DFT results

We ran r2SCAN on TiWMoC3 in R3m, #160 and found that its crystal binding energy relative to isolated atoms is 7.29 eV atom⁻¹ and its total DOS at the Fermi energy is 0.112 per eV per atom.
We ran r2SCAN on Sr2TiNbO5S in P4mm, #99 and found that its crystal binding energy relative to isolated atoms is 6.15 eV atom⁻¹ and its total DOS at the Fermi energy is 0.254 per eV per atom.
When LiCu3Zn2 in P-3m1, #164 is calculated with r2SCAN, the crystal binding energy relative to isolated atoms is 2.79 eV atom⁻¹ and the total DOS at the Fermi energy is 0.266 per eV per atom.
We ran r2SCAN+rVV10 on SrNI in C2/m, #12 and found that its crystal binding energy relative to isolated atoms is 3.96 eV atom⁻¹.
We ran r2SCAN on InAlSiO4 in Pna2_1, #33 and found that its crystal binding energy relative to isolated atoms is 5.81 eV atom⁻¹.
We ran r2SCAN+rVV10 on Pb3SnSe3I2 in R3m, #160 and found that its crystal binding energy relative to isolated atoms is 3.25 eV atom⁻¹.
When Sr4Al4Si4H3 in P3m1 is calculated with r2SCAN, the crystal binding energy relative to isolated atoms is 3.66 eV atom⁻¹ and the total DOS at the Fermi energy is 0.079 per eV per atom.
We ran r2SCAN on AcSi in Cmcm and found that its crystal binding energy relative to isolated atoms is 4.73 eV atom⁻¹.